Simulation summary

reaction CH3C(O)OOH + GeF2(GeH3)2 → CH3COOH + GeF2(GeH3)(OGeH3) in aqueous solution, pure water as a continuum only, non-dissociated solutes at 1 mol/L; ωB97M-V/C-PCM//B3LYP-D4 (remark: checked against only a few measurements); Gibbs energy of reaction at 25 °C: -372.8 kJ/mol